formula  space group  theory  result
KAg2CeCl8  P-1, No. 2  r2SCAN+rVV10  electron density of states mass 5.0 m_e; effective density of conduction states at 300 K 2.8e+20 per cm³; distance to the next conduction band of its spin 0.45 eV; hole mass 1.7 m_e; hole density of states mass 6.1 m_e; effective density of valence states at 300 K 3.7e+20 per cm³
PbMgTeO6  P-31c, No. 163  r²SCAN  electron density of states mass 0.23 m_e; effective density of conduction states at 300 K 2.7e+18 per cm³; distance to the next conduction band 2.30 eV; hole mass 5.8 m_e; hole density of states mass 12 m_e; effective density of valence states at 300 K 9.8e+20 per cm³
Sm2USe5  Pnma, No. 62  r2SCAN+rVV10  electron density of states mass 1.3 m_e; effective density of conduction states at 300 K 3.5e+19 per cm³; distance to the next conduction band of its spin 0.29 eV; hole mass 1.8 m_e; hole density of states mass 2.8 m_e; effective density of valence states at 300 K 1.2e+20 per cm³
KNd(NH2)4  C2/c, No. 15  r²SCAN  electron density of states mass 0.48 m_e; effective density of conduction states at 300 K 8.4e+18 per cm³; distance to the next conduction band 1.11 eV; hole mass 5.5 m_e; hole density of states mass 5.0 m_e; effective density of valence states at 300 K 2.8e+20 per cm³
C10H14Cu2N4O8  P-1, No. 2  r2SCAN+rVV10  electron density of states mass 10 m_e; effective density of conduction states at 300 K 8.5e+20 per cm³; distance to the next conduction band of its spin 0.05 eV; distance to the conduction bottom of the other spin 0.09 eV; hole mass 17 m_e; hole density of states mass 8.5 m_e
BiCuPdSe3  P2_12_12_1, No. 19  r²SCAN  electron density of states mass 0.69 m_e; effective density of conduction states at 300 K 1.4e+19 per cm³; distance to the next conduction band 0.49 eV; hole mass 1.0 m_e; hole density of states mass 3.2 m_e; effective density of valence states at 300 K 1.4e+20 per cm³
CsGd2CuS4  Cmcm, No. 63  r2SCAN+rVV10  electron density of states mass 0.96 m_e; effective density of conduction states at 300 K 2.3e+19 per cm³; distance to the next conduction band of its spin 0.00 eV; hole mass 2.3 m_e; hole density of states mass 4.0 m_e; effective density of valence states at 300 K 2e+20 per cm³
Li3Sc3TcO8  R-3m, No. 166  r²SCAN  electron density of states mass 3.7 m_e; effective density of conduction states at 300 K 1.8e+20 per cm³; distance to the next conduction band of its spin 0.10 eV; hole mass 3.2 m_e; hole density of states mass 4.5 m_e; effective density of valence states at 300 K 2.4e+20 per cm³